Calculated properties

We ran r2SCAN shifted to the HSE06 gap on Rb2Ti4O9 (space group C2/m) and found that its direct-transition absorption onset at α = 1 × 10⁴ cm⁻¹ is 4.87 eV, its computed optical absorption onset relative to E_g is 0.08 eV, its direct-transition absorption onset at α = 10 × 10⁴ cm⁻¹ is 5.16 eV, its α at 589 nm (direct transitions only) is 0.00 per μm and its maximum theoretical PV efficiency for a 0.5-micrometer-thick absorber (direct absorption only) is 0.0 %. When monoclinic InBrF (space group C2/m, #12) is calculated with r2SCAN+rVV10 shifted to the HSE06 gap, the direct-transition absorption onset at α = 1 × 10⁴ cm⁻¹ is 3.45 eV, the computed optical absorption onset relative to E_g is 0.20 eV, the direct-transition absorption onset at α = 10 × 10⁴ cm⁻¹ is 3.74 eV, the α at 589 nm (direct transitions only) is 0.00 per μm and the maximum theoretical PV efficiency for a 0.5-micrometer-thick absorber (direct absorption only) is 1.4 %. We ran r2SCAN shifted to the HSE06 gap on monoclinic RaBeSiO4 (space group Cm, #8) and found that its direct-transition absorption onset at α = 1 × 10⁴ cm⁻¹ is 7.09 eV, its computed optical absorption onset relative to E_g is 1.30 eV, its direct-transition absorption onset at α = 10 × 10⁴ cm⁻¹ is 7.58 eV, its α at 589 nm (direct transitions only) is 0.00 per μm and its maximum theoretical PV efficiency for a 0.5-micrometer-thick absorber (direct absorption only) is 0.0 %. When trigonal CaTiTeO6 (space group P312, #149) is calculated with r2SCAN shifted to the HSE06 gap, the direct-transition absorption onset at α = 1 × 10⁴ cm⁻¹ is 4.68 eV, the computed optical absorption onset relative to E_g is 0.38 eV, the direct-transition absorption onset at α = 10 × 10⁴ cm⁻¹ is 5.14 eV, the α at 589 nm (direct transitions only) is 0.00 per μm and the maximum theoretical PV efficiency for a 0.5-micrometer-thick absorber (direct absorption only) is 0.0 %. When monoclinic TeOF2 (space group P2_1, #4) is calculated with r2SCAN shifted to the HSE06 gap, the direct-transition absorption onset at α = 1 × 10⁴ cm⁻¹ is 5.78 eV, the computed optical absorption onset relative to E_g is 0.01 eV, the direct-transition absorption onset at α = 10 × 10⁴ cm⁻¹ is 6.10 eV, the α at 589 nm (direct transitions only) is 0.00 per μm and the maximum theoretical PV efficiency for a 0.5-micrometer-thick absorber (direct absorption only) is 0.0 %. We ran r2SCAN shifted to the HSE06 gap on NaMn(SeO4)2 (space group C2/m) and found that its direct-transition absorption onset at α = 1 × 10⁴ cm⁻¹ is 2.96 eV, its computed optical absorption onset relative to E_g is 0.03 eV, its direct-transition absorption onset at α = 10 × 10⁴ cm⁻¹ is 4.61 eV, its α at 589 nm (direct transitions only) is 0.00 per μm and its maximum theoretical PV efficiency for a 0.5-micrometer-thick absorber (direct absorption only) is 1.3 %. When Rb2AsOF5 (space group I4mm) is calculated with r2SCAN shifted to the HSE06 gap, the direct-transition absorption onset at α = 1 × 10⁴ cm⁻¹ is 5.58 eV, the computed optical absorption onset relative to E_g is 0.08 eV, the direct-transition absorption onset at α = 10 × 10⁴ cm⁻¹ is 8.20 eV, the α at 589 nm (direct transitions only) is 0.00 per μm and the maximum theoretical PV efficiency for a 0.5-micrometer-thick absorber (direct absorption only) is 0.0 %. We ran r2SCAN+rVV10 shifted to the HSE06 gap on monoclinic CsRbNaCl3 (space group P2_1/m, #11) and found that its direct-transition absorption onset at α = 1 × 10⁴ cm⁻¹ is 6.18 eV, its computed optical absorption onset relative to E_g is 0.18 eV, its direct-transition absorption onset at α = 10 × 10⁴ cm⁻¹ is 7.12 eV, its α at 589 nm (direct transitions only) is 0.00 per μm and its maximum theoretical PV efficiency for a 0.5-micrometer-thick absorber (direct absorption only) is 0.0 %. We ran r2SCAN shifted to the HSE06 gap on alpha-Cu3V2O8 and found that its direct-transition absorption onset at α = 1 × 10⁴ cm⁻¹ is 3.33 eV, its computed optical absorption onset relative to E_g is 0.01 eV, its direct-transition absorption onset at α = 10 × 10⁴ cm⁻¹ is 3.48 eV, its α at 589 nm (direct transitions only) is 0.00 per μm and its maximum theoretical PV efficiency for a 0.5-micrometer-thick absorber (direct absorption only) is 2.1 %. We ran r2SCAN+U+rVV10 shifted to the HSE06 gap on tetragonal Tl4Mn3Cl10 (space group I4/mmm, #139) and found that its direct-transition absorption onset at α = 1 × 10⁴ cm⁻¹ is 4.92 eV, its computed optical absorption onset relative to E_g is 0.23 eV, its direct-transition absorption onset at α = 10 × 10⁴ cm⁻¹ is 5.42 eV, its α at 589 nm (direct transitions only) is 0.00 per μm and its maximum theoretical PV efficiency for a 0.5-micrometer-thick absorber (direct absorption only) is 0.0 %. When trigonal NaTl3(SeO4)2 (space group P-3m1, #164) is calculated with r2SCAN shifted to the HSE06 gap, the direct-transition absorption onset at α = 1 × 10⁴ cm⁻¹ is 4.57 eV, the computed optical absorption onset relative to E_g is 0.03 eV, the direct-transition absorption onset at α = 10 × 10⁴ cm⁻¹ is 4.82 eV, the α at 589 nm (direct transitions only) is 0.00 per μm and the maximum theoretical PV efficiency for a 0.5-micrometer-thick absorber (direct absorption only) is 0.0 %. We ran r2SCAN shifted to the HSE06 gap on Y2CuGe4O12 (space group P-1) and found that its direct-transition absorption onset at α = 1 × 10⁴ cm⁻¹ is 5.35 eV, its computed optical absorption onset relative to E_g is 1.04 eV, its direct-transition absorption onset at α = 10 × 10⁴ cm⁻¹ is 5.88 eV, its α at 589 nm (direct transitions only) is 0.00 per μm and its maximum theoretical PV efficiency for a 0.5-micrometer-thick absorber (direct absorption only) is 0.0 %. We ran r2SCAN shifted to the HSE06 gap on monoclinic La2OSe2 (space group P2_1/c, #14) and found that its direct-transition absorption onset at α = 1 × 10⁴ cm⁻¹ is 3.04 eV, its computed optical absorption onset relative to E_g is 0.07 eV, its direct-transition absorption onset at α = 10 × 10⁴ cm⁻¹ is 3.58 eV, its α at 589 nm (direct transitions only) is 0.00 per μm and its maximum theoretical PV efficiency for a 0.5-micrometer-thick absorber (direct absorption only) is 4.0 %. When monoclinic Na2TiO2S (space group C2/c, #15) is calculated with r2SCAN shifted to the HSE06 gap, the direct-transition absorption onset at α = 1 × 10⁴ cm⁻¹ is 4.16 eV, the computed optical absorption onset relative to E_g is 0.27 eV, the direct-transition absorption onset at α = 10 × 10⁴ cm⁻¹ is 4.33 eV, the α at 589 nm (direct transitions only) is 0.00 per μm and the maximum theoretical PV efficiency for a 0.5-micrometer-thick absorber (direct absorption only) is 0.0 %. When monoclinic C7H6F2 (space group P2_1/c, #14) is calculated with r2SCAN+rVV10 shifted to the HSE06 gap, the direct-transition absorption onset at α = 1 × 10⁴ cm⁻¹ is 5.34 eV, the computed optical absorption onset relative to E_g is 0.03 eV, the direct-transition absorption onset at α = 10 × 10⁴ cm⁻¹ is 5.50 eV, the α at 589 nm (direct transitions only) is 0.00 per μm and the maximum theoretical PV efficiency for a 0.5-micrometer-thick absorber (direct absorption only) is 0.0 %. When orthorhombic NaGdGeO4 (space group Pnma, #62) is calculated with r2SCAN shifted to the HSE06 gap, the direct-transition absorption onset at α = 1 × 10⁴ cm⁻¹ is 5.69 eV, the computed optical absorption onset relative to E_g is 0.27 eV, the direct-transition absorption onset at α = 10 × 10⁴ cm⁻¹ is 6.59 eV, the α at 589 nm (direct transitions only) is 0.00 per μm and the maximum theoretical PV efficiency for a 0.5-micrometer-thick absorber (direct absorption only) is 0.0 %. When KSr2Cr2F11 (space group I4/mmm) is calculated with r2SCAN+U shifted to the HSE06 gap, the direct-transition absorption onset at α = 1 × 10⁴ cm⁻¹ is 6.87 eV, the computed optical absorption onset relative to E_g is 0.91 eV, the direct-transition absorption onset at α = 10 × 10⁴ cm⁻¹ is 6.90 eV, the α at 589 nm (direct transitions only) is 0.00 per μm and the maximum theoretical PV efficiency for a 0.5-micrometer-thick absorber (direct absorption only) is 0.0 %. When rhombohedral Mg3CoBr8 (space group R-3m, #166) is calculated with r2SCAN+U+rVV10 shifted to the HSE06 gap, the direct-transition absorption onset at α = 1 × 10⁴ cm⁻¹ is 4.16 eV, the computed optical absorption onset relative to E_g is 0.39 eV, the direct-transition absorption onset at α = 10 × 10⁴ cm⁻¹ is 4.76 eV, the α at 589 nm (direct transitions only) is 0.00 per μm and the maximum theoretical PV efficiency for a 0.5-micrometer-thick absorber (direct absorption only) is 0.0 %. We ran r2SCAN+rVV10 shifted to the HSE06 gap on orthorhombic TlCaBrCl2 (space group Cmcm, #63) and found that its direct-transition absorption onset at α = 1 × 10⁴ cm⁻¹ is 4.78 eV, its computed optical absorption onset relative to E_g is 0.04 eV, its direct-transition absorption onset at α = 10 × 10⁴ cm⁻¹ is 5.45 eV, its α at 589 nm (direct transitions only) is 0.00 per μm and its maximum theoretical PV efficiency for a 0.5-micrometer-thick absorber (direct absorption only) is 0.0 %. We ran r2SCAN+rVV10 shifted to the HSE06 gap on rhombohedral CaSn3Br8 (space group R-3m, #166) and found that its direct-transition absorption onset at α = 1 × 10⁴ cm⁻¹ is 3.23 eV, its computed optical absorption onset relative to E_g is 0.22 eV, its direct-transition absorption onset at α = 10 × 10⁴ cm⁻¹ is 3.63 eV, its α at 589 nm (direct transitions only) is 0.00 per μm and its maximum theoretical PV efficiency for a 0.5-micrometer-thick absorber (direct absorption only) is 2.4 %. When C18H26Lu2N2O20 (space group P-1) is calculated with r2SCAN+rVV10 shifted to the HSE06 gap, the direct-transition absorption onset at α = 1 × 10⁴ cm⁻¹ is 4.86 eV, the computed optical absorption onset relative to E_g is 0.12 eV, the direct-transition absorption onset at α = 10 × 10⁴ cm⁻¹ is 5.15 eV, the α at 589 nm (direct transitions only) is 0.00 per μm and the maximum theoretical PV efficiency for a 0.5-micrometer-thick absorber (direct absorption only) is 0.0 %. When rhombohedral Ce4ZrO10 (space group R-3m, #166) is calculated with r2SCAN shifted to the HSE06 gap, the direct-transition absorption onset at α = 1 × 10⁴ cm⁻¹ is 3.48 eV, the computed optical absorption onset relative to E_g is 0.16 eV, the direct-transition absorption onset at α = 10 × 10⁴ cm⁻¹ is 3.81 eV, the α at 589 nm (direct transitions only) is 0.00 per μm and the maximum theoretical PV efficiency for a 0.5-micrometer-thick absorber (direct absorption only) is 1.3 %. When triclinic Ag3Cr(NH3)6(CN)6·2H2O (space group P-1, #2) is calculated with r2SCAN+rVV10 shifted to the HSE06 gap, the direct-transition absorption onset at α = 1 × 10⁴ cm⁻¹ is 4.29 eV, the computed optical absorption onset relative to E_g is 0.01 eV, the direct-transition absorption onset at α = 10 × 10⁴ cm⁻¹ is 4.36 eV, the α at 589 nm (direct transitions only) is 0.00 per μm and the maximum theoretical PV efficiency for a 0.5-micrometer-thick absorber (direct absorption only) is 0.0 %. We ran r2SCAN+rVV10 shifted to the HSE06 gap on C6H8CdCl2N2 (space group P21/m) and found that its direct-transition absorption onset at α = 1 × 10⁴ cm⁻¹ is 4.52 eV, its computed optical absorption onset relative to E_g is 0.31 eV, its direct-transition absorption onset at α = 10 × 10⁴ cm⁻¹ is 4.79 eV, its α at 589 nm (direct transitions only) is 0.00 per μm and its maximum theoretical PV efficiency for a 0.5-micrometer-thick absorber (direct absorption only) is 0.0 %. We ran r2SCAN shifted to the HSE06 gap on KYW2O8 (space group C2/c) and found that its direct-transition absorption onset at α = 1 × 10⁴ cm⁻¹ is 5.32 eV, its computed optical absorption onset relative to E_g is 0.14 eV, its direct-transition absorption onset at α = 10 × 10⁴ cm⁻¹ is 5.43 eV, its α at 589 nm (direct transitions only) is 0.00 per μm and its maximum theoretical PV efficiency for a 0.5-micrometer-thick absorber (direct absorption only) is 0.0 %. When monoclinic Mn5(HPO4)2(PO4)2·4H2O (space group C2/c, #15) is calculated with r2SCAN+U shifted to the HSE06 gap, the direct-transition absorption onset at α = 1 × 10⁴ cm⁻¹ is 6.11 eV, the computed optical absorption onset relative to E_g is 1.08 eV, the direct-transition absorption onset at α = 10 × 10⁴ cm⁻¹ is 7.58 eV, the α at 589 nm (direct transitions only) is 0.00 per μm and the maximum theoretical PV efficiency for a 0.5-micrometer-thick absorber (direct absorption only) is 0.0 %. When rhombohedral Rb2KMg3H9 (space group R-3m, #166) is calculated with r2SCAN shifted to the HSE06 gap, the direct-transition absorption onset at α = 1 × 10⁴ cm⁻¹ is 4.90 eV, the computed optical absorption onset relative to E_g is 0.97 eV, the direct-transition absorption onset at α = 10 × 10⁴ cm⁻¹ is 5.59 eV, the α at 589 nm (direct transitions only) is 0.00 per μm and the maximum theoretical PV efficiency for a 0.5-micrometer-thick absorber (direct absorption only) is 0.0 %. We ran r2SCAN+U shifted to the HSE06 gap on monoclinic CrP2O6 (space group C2/c, #15) and found that its direct-transition absorption onset at α = 1 × 10⁴ cm⁻¹ is 4.89 eV, its computed optical absorption onset relative to E_g is 0.06 eV, its direct-transition absorption onset at α = 10 × 10⁴ cm⁻¹ is 6.95 eV, its α at 589 nm (direct transitions only) is 0.00 per μm and its maximum theoretical PV efficiency for a 0.5-micrometer-thick absorber (direct absorption only) is 0.0 %. We ran r2SCAN+U shifted to the HSE06 gap on tetragonal SrGdCrO4 (space group I4mm, #107) and found that its direct-transition absorption onset at α = 1 × 10⁴ cm⁻¹ is 4.40 eV, its computed optical absorption onset relative to E_g is 0.32 eV, its direct-transition absorption onset at α = 10 × 10⁴ cm⁻¹ is 4.75 eV, its α at 589 nm (direct transitions only) is 0.00 per μm and its maximum theoretical PV efficiency for a 0.5-micrometer-thick absorber (direct absorption only) is 0.0 %. We ran r2SCAN shifted to the HSE06 gap on orthorhombic AgHfF5 (space group Immm, #71) and found that its direct-transition absorption onset at α = 1 × 10⁴ cm⁻¹ is 5.67 eV, its computed optical absorption onset relative to E_g is 0.84 eV, its direct-transition absorption onset at α = 10 × 10⁴ cm⁻¹ is 6.37 eV, its α at 589 nm (direct transitions only) is 0.00 per μm and its maximum theoretical PV efficiency for a 0.5-micrometer-thick absorber (direct absorption only) is 0.0 %. When monoclinic C24H16O4 (space group C2, #5) is calculated with r2SCAN+rVV10 shifted to the HSE06 gap, the direct-transition absorption onset at α = 1 × 10⁴ cm⁻¹ is 3.82 eV, the computed optical absorption onset relative to E_g is 0.12 eV, the direct-transition absorption onset at α = 10 × 10⁴ cm⁻¹ is 4.44 eV, the α at 589 nm (direct transitions only) is 0.00 per μm and the maximum theoretical PV efficiency for a 0.5-micrometer-thick absorber (direct absorption only) is 0.3 %. We ran r2SCAN+rVV10 shifted to the HSE06 gap on C7H12Cl2O (space group P-1) and found that its direct-transition absorption onset at α = 1 × 10⁴ cm⁻¹ is 6.14 eV, its computed optical absorption onset relative to E_g is 0.65 eV, its direct-transition absorption onset at α = 10 × 10⁴ cm⁻¹ is 7.20 eV, its α at 589 nm (direct transitions only) is 0.00 per μm and its maximum theoretical PV efficiency for a 0.5-micrometer-thick absorber (direct absorption only) is 0.0 %.